{"compound": "RuV2O5", "space_group": "P-1", "method": "r2SCAN+U", "formation energy [eV/atom]": -2.1}
{"compound": "Rh2Pd2CdZn3", "space_group": "P4/mmm", "method": "r2SCAN", "formation energy [eV/atom]": -0.5}